Simulation summary

PbCd3S4 (0 1 0) (space group Cm, #8), 4.2 Å film | HSE06 | specific surface energy 0.24 J m⁻²
Mg3Au2Zn4 (0 1 0) (space group C2/m, #12), 8.5 Å film | HSE06 (remark: doubtful: it includes the strain energy of another functional's geometry) | specific surface energy 0.97 J m⁻²